PbTi₂SnO₆ (Amm2, #38) (+3.6% biaxial strain in the (001) plane) was studied in DD-PBE0, where its calculated smallest direct gap equals 2.208 eV.